First-principles data

tantalum tungsten nitride (Ta5W3N6) [C2/m, no. 12] was studied in r²SCAN, where its avg. NN distance at the W site (4 neighbors) equals 2.142 Å.

lanthanum tungsten oxide (LaWO4) [C2/c, no. 15] was studied in r²SCAN, where its avg. NN distance at the W site (4 neighbors) equals 1.912 Å.

W2Ta2C3 [C2/m] was studied in r²SCAN, where its avg. NN distance at the W site (4 neighbors) equals 2.151 Å.